DFT results

When Al3AsTe3 (space group Cm) is calculated with hybrid DFT (HSE06), the calculated band gap is 1.20 eV. We ran hybrid DFT (HSE06) on orthorhombic InTe₃ (indium telluride) (space group Cmcm, no. 63) and found that its calculated band gap is 0.00 eV. We ran DFT (r2SCAN) on hexagonal intermetallic DyRhBi (space group P6̄2m, no. 189) (remark: 4f levels left out) and found that its calculated band gap is 0.00 eV. We ran DFT (LDA) on Cr₂AlC MAX phase (space group P6₃/mmc, no. 194) and found that its calculated band gap is 0.00 eV. Experiment gives Cr2AlC (P63/mmc) a band gap of 0 eV (MAX phase, a metal, no gap). When triclinic Ag₂₄TcP₇Te₃₂ (space group P1, no. 1) is calculated with hybrid DFT (HSE06), the calculated band gap is 0.90 eV. We ran hybrid DFT (HSE06) on Li5AlSi2O8 (space group P21) and found that its calculated band gap is 6.57 eV. When OsIn31P32 (space group P-43m) is calculated with r2SCAN+rVV10, the calculated band gap is 0.00 eV. We ran DFT (r2SCAN) on cubic intermetallic HfNb₂Mo (space group Fm3̄m, no. 225) and found that its calculated band gap is 0.00 eV.